amorphous InGaZnO4 (cooled at 3 K/ps), In atom (neighbours O at 2.00, 2.05 and 2.27 Å; H at 1.81 Å; nearest metal Zn at 3.25 Å; 1.81 Å from the defect) at an O vacancy holding two H (charge 0; as two H on metals; the missing O was bonded to 2 In and 1 Zn; nearest metals In at 2.0 Å, In at 2.1 Å, Zn at 2.2 Å, Ga at 2.9 Å and Zn at 3.3 Å) | LAK on r2SCAN geometries (remark: such values missed their lab check, which had only other elements; a learned potential made the glass; the sign means little, as η is near 1) | quadrupole coupling C_Q of ¹¹⁵In: -350 MHz | field-gradient asymmetry η: 0.93